Calculated properties

formula, symmetry, case, functional, result
mullite-type Bi₂Fe₄O₉, -, transition: Néel, r²SCAN+U fit to orders, Curie-Weiss temperature from energy mapping -888 K
Cs2KScF6, Fm-3m, -, r²SCAN0, volume per atom 19.1 A^3/atom
GaAl₂P₃, "P3m1, no. 156", -, r²SCANh, heat of formation -0.69 eV per atom
CaMoN₂, "P6₃/mmc, no. 194", -, hybrid DFT (HSE06), calculated direct band gap 1.72 eV